Calculated properties

hexagonal Mn4CuGaC2 in P-6m2 by r2SCAN → Cu-site Vzz -5.46 ×10²¹ V/m², asymmetry parameter η of the Cu EFG tensor 0.00, magnitude of CQ(Cu) 29.1 MHz, highest NQR transition frequency for Cu 14.5 MHz, Ga-site Vzz -9.76 ×10²¹ V/m², asymmetry parameter η of the Ga EFG tensor 0.00
tetragonal BaCe2FeS5 in I4/mcm by r2SCAN → Ba-site Vzz -3.47 ×10²¹ V/m², asymmetry parameter η of the Ba EFG tensor 0.05, magnitude of CQ(Ba) 19.8 MHz, highest NQR transition frequency for Ba 9.92 MHz, Fe-site Vzz 11.1 ×10²¹ V/m², asymmetry parameter η of the Fe EFG tensor 0.28
Sc4NiPd2Zn in R-3m by r2SCAN → Ni-site Vzz 0.75 ×10²¹ V/m², asymmetry parameter η of the Ni EFG tensor 0.00, magnitude of CQ(Ni) 2.94 MHz, highest NQR transition frequency for Ni 1.47 MHz, Pd-site Vzz 0.19 ×10²¹ V/m², asymmetry parameter η of the Pd EFG tensor 0.00
monoclinic Y6Sb3AsS2 in C2/m by r²SCAN+rVV10 → As-site Vzz -2.43 ×10²¹ V/m², asymmetry parameter η of the As EFG tensor 0.09, magnitude of CQ(As) 18.3 MHz, highest NQR transition frequency for As 9.16 MHz, S-site Vzz -1.41 ×10²¹ V/m², asymmetry parameter η of the S EFG tensor 0.02
monoclinic Rb2LiTiCl6 in C2/m by r²SCAN+U+rVV10 → Rb-site Vzz 1.31 ×10²¹ V/m², asymmetry parameter η of the Rb EFG tensor 0.09, magnitude of CQ(Rb) 4.23 MHz, highest NQR transition frequency for Rb 2.12 MHz, Li-site Vzz 0.05 ×10²¹ V/m², asymmetry parameter η of the Li EFG tensor 0.41
hexagonal ZrAgZn in P-6m2 by r2SCAN → Zr-site Vzz 1.82 ×10²¹ V/m², asymmetry parameter η of the Zr EFG tensor 0.00, magnitude of CQ(Zr) 7.76 MHz, highest NQR transition frequency for Zr 2.33 MHz, Ag-site Vzz 7.26 ×10²¹ V/m², asymmetry parameter η of the Ag EFG tensor 0.00
monoclinic K2Cu2MgCl6 in C2/m by r²SCAN+rVV10 → K-site Vzz -0.60 ×10²¹ V/m², asymmetry parameter η of the K EFG tensor 0.25, magnitude of CQ(K) 0.870 MHz, highest NQR transition frequency for K 0.439 MHz, Cu-site Vzz 12.1 ×10²¹ V/m², asymmetry parameter η of the Cu EFG tensor 0.01
Sc4ZrRu5 in P4/mmm by r2SCAN → Zr-site Vzz -0.45 ×10²¹ V/m², asymmetry parameter η of the Zr EFG tensor 0.00, magnitude of CQ(Zr) 1.92 MHz, highest NQR transition frequency for Zr 0.577 MHz
rhombohedral FrAmPo2 in R-3m by r²SCAN+rVV10 → Fr-site Vzz -21.9 ×10²¹ V/m², asymmetry parameter η of the Fr EFG tensor 0.00, Po-site Vzz 4.96 ×10²¹ V/m², asymmetry parameter η of the Po EFG tensor 0.00
trigonal Ni2Ir in P-3m1 by r2SCAN → Ni-site Vzz 1.04 ×10²¹ V/m², asymmetry parameter η of the Ni EFG tensor 0.00, magnitude of CQ(Ni) 4.08 MHz, highest NQR transition frequency for Ni 2.04 MHz
tetragonal NbRhIrGa in I-4m2 by r2SCAN → Ga-site Vzz 2.92 ×10²¹ V/m², asymmetry parameter η of the Ga EFG tensor 0.00, magnitude of CQ(Ga) 12.1 MHz, highest NQR transition frequency for Ga 6.03 MHz
Mg3Rh2 in P4/mbm by r2SCAN → Rh-site Vzz 2.61 ×10²¹ V/m², asymmetry parameter η of the Rh EFG tensor 0.04
CuSnSb2 in I-42d by r²SCAN+rVV10 → Sb-site Vzz -20.8 ×10²¹ V/m², asymmetry parameter η of the Sb EFG tensor 0.66, magnitude of CQ(Sb) 273 MHz, highest NQR transition frequency for Sb 76.3 MHz
Cu3GeSe2S2 in Fmm2 by r2SCAN → S-site Vzz 12.2 ×10²¹ V/m², asymmetry parameter η of the S EFG tensor 0.04, magnitude of CQ(S) 20.4 MHz, highest NQR transition frequency for S 10.2 MHz
orthorhombic Ba2GeTe4 in Ama2 by r²SCAN+rVV10 → Ge-site Vzz 1.20 ×10²¹ V/m², asymmetry parameter η of the Ge EFG tensor 0.99, magnitude of CQ(Ge) 5.70 MHz, highest NQR transition frequency for Ge 0.870 MHz
C14H34B18CoOS4 in P1 by r²SCAN+rVV10 → Co-site Vzz 15.1 ×10²¹ V/m², asymmetry parameter η of the Co EFG tensor 0.06, magnitude of CQ(Co) 154 MHz, highest NQR transition frequency for Co 32.9 MHz, O-site Vzz 13.0 ×10²¹ V/m², asymmetry parameter η of the O EFG tensor 0.79